Computed values

Crystal, Space group, Method, Result
rhombohedral ordered Ta1.5Nb1.5Ir, R32, r2SCAN, absorption of a small sphere in water (400 to 700 nm) 9.2 μm²/μm³; absorption of a small sphere in water (700 to 1350 nm) 3.1 μm²/μm³
rhombohedral cadmium monouranate, -, r2SCAN, energy above hull 17 meV/atom; cohesive energy 5.62 eV/atom; density 9.12 g/cm³; formation energy with spin-orbit coupling -2.674 eV/atom
monoclinic Mg2PdSn2, C2/m, r2SCAN, absorption of a small sphere in water (400 to 700 nm) 12 μm²/μm³; absorption of a small sphere in water (700 to 1350 nm) 5.1 μm²/μm³
cubic Co12Pt17, I-43m, r2SCAN, states at the Fermi level 0.71 per eV per atom